[SOGGA] Ca3Mn2N4 (C2/m), no spin: calculated energy band gap = 0.00 eV
[HSE06+D3] C14H16Cl2N2O6 (P-1), at 1 GPa: calculated energy band gap = 2.50 eV
[hybrid DFT (HSE06)] monoclinic SiO₂ (P2₁/c), under biaxial strain of -3% in the (001) plane: calculated energy band gap = 7.60 eV [lab value: unstrained SiO2 (amorphous): band gap = 8.9 eV (approximate)]
[hybrid DFT (HSE06)] monoclinic Mg₃Nb₂S₈ (C2/m): calculated energy band gap = 2.61 eV
[hybrid DFT (HSE06)] EuPo (Fm-3m) (remark: doubtful): calculated energy band gap = 0.95 eV
[hybrid DFT (HSE06)] rhombohedral Cd₂Be₅S₇ (R3m): calculated energy band gap = 2.61 eV
[DFT (r2SCAN)] Ba4Co (Fdd2): calculated energy band gap = 0.00 eV
[DFT (r2SCAN)] ReRh5Ni2 (I4/mmm), at 16 GPa: calculated energy band gap = 0.00 eV
[HSE06+D3] monoclinic C₂Br₆Zn (P2₁/c), external pressure of 2 GPa: calculated energy band gap = 3.40 eV
[r2SCAN0] monoclinic Cu₃Al₂GaSe₆ (C2): calculated energy band gap = 2.55 eV
[rMS-RPBEl] tetragonal ZrPb (I4₁/amd): calculated energy band gap = 0.00 eV
[WC] orthorhombic FePt₂Co (Pmmm): calculated energy band gap = 0.00 eV
[hybrid DFT (HSE06)] WCr10 (C2/m), +1% biaxial strain in the (010) plane, other dimensions held: calculated energy band gap = 0.00 eV
[hybrid DFT (HSE06)] tetragonal TaIr₂Al₅ (I4/mmm), keeping the TaCo₂Al₅ lattice: calculated energy band gap = 0.00 eV
[hybrid DFT (HSE06)] trigonal BaMgAg₂V₂O₈ (P3̄), -1.6% strain applied along the [0001] axis: calculated energy band gap = 4.42 eV
[GAM] BiCuHf2N4 (Cmcm): calculated energy band gap = 0.17 eV
[SCAN+rVV10] orthorhombic NbFeIrNi (Pmmm): calculated energy band gap = 0.00 eV
[hybrid DFT (HSE06)] orthorhombic MnFe₃B₄ (Pmm2): calculated energy band gap = 0.00 eV
[HSE12s+SOC] orthorhombic Ta₃W (Immm), [100], [010] shear strain component = +5.4%: calculated energy band gap = 0.00 eV
[rVV10] orthorhombic NbMo₂Pt₂Al₄ (C222), external pressure of 4 GPa: calculated energy band gap = 0.00 eV
[B3LYP] monoclinic Cu₂Cr₂O₇ (C2/m): calculated energy band gap = 0.90 eV
[hybrid DFT (HSE06)] rhombohedral SrFeSb₂O₆ (R3) (remark: doubtful: the run may have ended in a false, metastable or unconverged electronic or spin state): calculated energy band gap = 0.00 eV
[hybrid DFT (HSE06)] Cs2SnCl2At2 (I4/mmm), at 0.5 GPa: calculated energy band gap = 2.04 eV
[hybrid DFT (HSE06)] tetragonal Cu₂CdSnTe₄ (I4̄2m): calculated energy band gap = 0.67 eV